First-principles data

GGA-PBEsol predicts that Hg2Cd5S7 (space group I-4m2) has a θD from the mean sound velocity of 200.1 K.